At the r2SCAN+rVV10 level, a (101)-oriented surface of t-hafnium(IV) oxide shows a surface energy of 1.54 J/m².
According to r2SCAN+rVV10, a (310)-oriented surface of silicon ditelluride (Ibam) has a surface energy of 0.16 J/m².
According to r2SCAN+rVV10, the (001) surface of TeCl (C2/m) has a surface energy of 0.14 J/m².
At the r2SCAN+D4 level, a (101̄)-oriented surface of bis(pentafluorophenyl)tellurium (P2₁) shows a surface energy of 0.09 J/m².
At the r2SCAN+rVV10 level, the (130) surface of HgSbP (C2) (remark: perhaps lowered by a distortion) shows a surface energy of 0.47 J/m².
According to r2SCAN, the (001) surface of SrAl2O4 (P21) has a surface energy of 1.31 J/m².
According to r2SCAN, the (010) surface of Mg3Te2Se (Cc) has a surface energy of 0.42 J/m².
At the r2SCAN level, a (111)-oriented surface of Ca₄Ni₃C₅ (C2/m) (no spin) shows a surface energy of 1.06 J/m².
At the r2SCAN level, a (213̄1)-oriented surface of Na₃LaO₃ (P3̄1m) (remark: perhaps lowered by a distortion) shows a surface energy of 0.30 J/m².
According to r2SCAN+rVV10, the (110) surface of Tl3S2 (P21/m) has a surface energy of 0.26 J/m².
At the r2SCAN level, a (021)-oriented surface of Hf₃MoZn₂ (Cmmm) shows a surface energy of 2.05 J/m².
At the r2SCAN+rVV10 level, a (211)-oriented surface of zinc-blende magnesium selenide shows a surface energy of 0.80 J/m².